DFT results

We ran scalar-relativistic LDA on an isolated neutral Zr–Sb atom pair (spin-polarized (unrestricted), lowest state found) (remark: unlike r2SCAN's) and found that its N↑ − N↓ at 0.35 Å separation is 1 and its N↑ − N↓ at 1.8 Å separation is 1. We ran scalar-relativistic ωB97M-V on a free pair of neutral oxygen atoms (spin-polarized (unrestricted), lowest state found) (remark: unlike r2SCAN's) and found that its N↑ − N↓ at 0.3 Å separation is 0.00, its N↑ − N↓ at 0.35 Å separation is 0.00, its N↑ − N↓ at 0.4 Å separation is 0.00, its N↑ − N↓ at 0.45 Å separation is 0.00 and its N↑ − N↓ at 0.5 Å separation is 0.00. When an isolated neutral Be–Xe atom pair (spin-polarized (unrestricted), lowest state found) is calculated with scalar-relativistic CCSD(T) (remark: unlike r2SCAN's), the N↑ − N↓ at 0.45 Å separation is 0.00, the N↑ − N↓ at 0.9 Å separation is 0.00, the N↑ − N↓ at 1 Å separation is 0.00, the N↑ − N↓ at 1.1 Å separation is 0.00 and the N↑ − N↓ at 1.6 Å separation is 0.00. We ran scalar-relativistic MP2 on an isolated neutral Pd–Ag atom pair (spin-polarized (unrestricted), lowest state found) (remark: unlike r2SCAN's) and found that its N↑ − N↓ at 1.2 Å separation is 3. When an isolated neutral Cu–In atom pair (spin-polarized (unrestricted), lowest state found) is calculated with scalar-relativistic MP2 (remark: unlike r2SCAN's), the N↑ − N↓ at 1.5 Å separation is 0.00. When a free pair of neutral sulfur atoms (spin-polarized (unrestricted), lowest state found) is calculated with scalar-relativistic LDA (remark: unlike r2SCAN's), the N↑ − N↓ at 0.4 Å separation is 2, the N↑ − N↓ at 0.45 Å separation is 2, the N↑ − N↓ at 0.5 Å separation is 2, the N↑ − N↓ at 0.6 Å separation is 2 and the N↑ − N↓ at 0.7 Å separation is 2. We ran scalar-relativistic r2SCAN on an isolated neutral Al–Os atom pair (spin-polarized (unrestricted), lowest state found) and found that its N↑ − N↓ at 0.6 Å separation is 1, its N↑ − N↓ at 0.7 Å separation is 1, its N↑ − N↓ at 0.8 Å separation is 1, its N↑ − N↓ at 0.9 Å separation is 1, its N↑ − N↓ at 1 Å separation is 1 and its N↑ − N↓ at 1.1 Å separation is 1. We ran scalar-relativistic Hartree-Fock on a free pair of neutral chromium atoms (spin-polarized (unrestricted), lowest state found) (remark: unlike r2SCAN's) and found that its N↑ − N↓ at 0.2 Å separation is 2 and its N↑ − N↓ at 0.5 Å separation is 4. When an isolated neutral Br–Ba atom pair (spin-polarized (unrestricted), lowest state found) is calculated with scalar-relativistic CCSD(T) (remark: less sure, as one determinant describes the pair poorly; unlike r2SCAN's), the N↑ − N↓ at 1.4 Å separation is 1. We ran scalar-relativistic CCSD(T) on an isolated neutral H–Y atom pair (spin-polarized (unrestricted), lowest state found) (remark: unlike r2SCAN's) and found that its N↑ − N↓ at 0.05 Å separation is 2, its N↑ − N↓ at 0.07 Å separation is 2, its N↑ − N↓ at 0.1 Å separation is 2, its N↑ − N↓ at 0.125 Å separation is 2, its N↑ − N↓ at 0.15 Å separation is 2 and its N↑ − N↓ at 0.2 Å separation is 2. When an isolated neutral Sc–Ir atom pair (spin-polarized (unrestricted), lowest state found) is calculated with scalar-relativistic r2SCAN, the N↑ − N↓ at 0.3 Å separation is 4, the N↑ − N↓ at 0.35 Å separation is 2, the N↑ − N↓ at 0.4 Å separation is 2, the N↑ − N↓ at 0.45 Å separation is 2, the N↑ − N↓ at 0.5 Å separation is 2 and the N↑ − N↓ at 0.6 Å separation is 2. We ran scalar-relativistic LDA on a free pair of neutral germanium atoms (spin-polarized (unrestricted), lowest state found) (remark: unlike r2SCAN's) and found that its N↑ − N↓ at 0.5 Å separation is 0.00 and its N↑ − N↓ at 1.8 Å separation is 0.00. We ran scalar-relativistic r2SCAN on an isolated neutral He–O atom pair (spin-polarized (unrestricted), lowest state found) and found that its N↑ − N↓ at 0.6 Å separation is 0.00, its N↑ − N↓ at 0.7 Å separation is 0.00, its N↑ − N↓ at 0.8 Å separation is 0.00, its N↑ − N↓ at 0.9 Å separation is 0.00, its N↑ − N↓ at 1 Å separation is 0.00 and its N↑ − N↓ at 1.1 Å separation is 0.00. We ran scalar-relativistic CCSD(T) on an isolated neutral Mg–Mo atom pair (spin-polarized (unrestricted), lowest state found) (remark: unlike r2SCAN's) and found that its N↑ − N↓ at 1.6 Å separation is 2 and its N↑ − N↓ at 2 Å separation is 6. We ran scalar-relativistic PBE0 on an isolated neutral Cu–Lu atom pair (spin-polarized (unrestricted), lowest state found) (remark: unlike r2SCAN's) and found that its N↑ − N↓ at 1.8 Å separation is 0.00. When an isolated neutral Co–Re atom pair (spin-polarized (unrestricted), lowest state found) is calculated with scalar-relativistic MP2 (remark: less sure, as one determinant describes the pair poorly; unlike r2SCAN's), the N↑ − N↓ at 1.6 Å separation is 2 and the N↑ − N↓ at 2 Å separation is 8. We ran scalar-relativistic r2SCAN on an isolated pair of neutral B and Sn atoms (lowest electronic state found, spin-unrestricted) and found that its N↑ − N↓ at 0.9 Å separation is 1, its N↑ − N↓ at 1 Å separation is 1, its N↑ − N↓ at 1.1 Å separation is 1, its N↑ − N↓ at 1.2 Å separation is 1, its N↑ − N↓ at 1.3 Å separation is 1 and its N↑ − N↓ at 1.4 Å separation is 1. We ran scalar-relativistic LDA on an isolated neutral Nb–Hf atom pair (spin-polarized (unrestricted), lowest state found) (remark: unlike r2SCAN's) and found that its N↑ − N↓ at 0.35 Å separation is 3 and its N↑ − N↓ at 1.8 Å separation is 3. When an isolated pair of neutral Be and Sr atoms (lowest electronic state found, spin-unrestricted) is calculated with scalar-relativistic r2SCAN, the N↑ − N↓ at 2 Å separation is 2, the N↑ − N↓ at 2.2 Å separation is 2, the N↑ − N↓ at 2.4 Å separation is 2 and the N↑ − N↓ at 2.6 Å separation is 2. When an isolated pair of neutral Ca and Pb atoms (lowest electronic state found, spin-unrestricted) is calculated with scalar-relativistic r2SCAN, the N↑ − N↓ at 0.7 Å separation is 4, the N↑ − N↓ at 0.8 Å separation is 4, the N↑ − N↓ at 0.9 Å separation is 2, the N↑ − N↓ at 1 Å separation is 2, the N↑ − N↓ at 1.1 Å separation is 0.00 and the N↑ − N↓ at 1.2 Å separation is 0.00. When an isolated neutral As–La atom pair (spin-polarized (unrestricted), lowest state found) is calculated with scalar-relativistic LDA (remark: unlike r2SCAN's), the N↑ − N↓ at 1.5 Å separation is 0.00. When an isolated pair of neutral Cs and Ta atoms (lowest electronic state found, spin-unrestricted) is calculated with scalar-relativistic ωB97M-V (remark: unlike r2SCAN's), the N↑ − N↓ at 0.6 Å separation is 2, the N↑ − N↓ at 2.2 Å separation is 4 and the N↑ − N↓ at 2.4 Å separation is 4. When an isolated neutral Si–Mo atom pair (spin-polarized (unrestricted), lowest state found) is calculated with scalar-relativistic CCSD(T) (remark: less sure, as one determinant describes the pair poorly; unlike r2SCAN's), the N↑ − N↓ at 1.3 Å separation is 2. When an isolated neutral Rb–Sn atom pair (spin-polarized (unrestricted), lowest state found) is calculated with scalar-relativistic ωB97M-V (remark: unlike r2SCAN's), the N↑ − N↓ at 0.4 Å separation is 1, the N↑ − N↓ at 0.6 Å separation is 3 and the N↑ − N↓ at 0.7 Å separation is 1. We ran scalar-relativistic MP2 on an isolated neutral Cu–Sn atom pair (spin-polarized (unrestricted), lowest state found) (remark: unlike r2SCAN's) and found that its N↑ − N↓ at 1.6 Å separation is 3. When an isolated neutral Na–Lu atom pair (spin-polarized (unrestricted), lowest state found) is calculated with scalar-relativistic r2SCAN, the N↑ − N↓ at 0.25 Å separation is 0.00, the N↑ − N↓ at 0.3 Å separation is 0.00, the N↑ − N↓ at 0.35 Å separation is 0.00, the N↑ − N↓ at 0.4 Å separation is 0.00, the N↑ − N↓ at 0.45 Å separation is 0.00 and the N↑ − N↓ at 0.5 Å separation is 0.00. When an isolated neutral Li–Bi atom pair (spin-polarized (unrestricted), lowest state found) is calculated with scalar-relativistic r2SCAN, the N↑ − N↓ at 0.9 Å separation is 0.00, the N↑ − N↓ at 1 Å separation is 0.00, the N↑ − N↓ at 1.1 Å separation is 0.00, the N↑ − N↓ at 1.2 Å separation is 0.00, the N↑ − N↓ at 1.3 Å separation is 0.00 and the N↑ − N↓ at 1.4 Å separation is 0.00. We ran scalar-relativistic r2SCAN on an isolated neutral O–Pt atom pair (spin-polarized (unrestricted), lowest state found) and found that its N↑ − N↓ at 1.1 Å separation is 2, its N↑ − N↓ at 1.2 Å separation is 2, its N↑ − N↓ at 1.3 Å separation is 2, its N↑ − N↓ at 1.4 Å separation is 2 and its N↑ − N↓ at 1.5 Å separation is 2. When an isolated neutral S–Kr atom pair (spin-polarized (unrestricted), lowest state found) is calculated with scalar-relativistic LDA (remark: unlike r2SCAN's), the N↑ − N↓ at 2.4 Å separation is 0.00. When an isolated neutral Ti–Pd atom pair (spin-polarized (unrestricted), lowest state found) is calculated with scalar-relativistic Hartree-Fock (remark: unlike r2SCAN's), the N↑ − N↓ at 0.45 Å separation is 2, the N↑ − N↓ at 0.5 Å separation is 4 and the N↑ − N↓ at 0.6 Å separation is 4. When an isolated neutral Hg–Bi atom pair (spin-polarized (unrestricted), lowest state found) is calculated with scalar-relativistic ωB97M-V (remark: unlike r2SCAN's), the N↑ − N↓ at 2.4 Å separation is 1. We ran scalar-relativistic Hartree-Fock on an isolated neutral K–Ir atom pair (spin-polarized (unrestricted), lowest state found) (remark: unlike r2SCAN's) and found that its N↑ − N↓ at 1.8 Å separation is 2.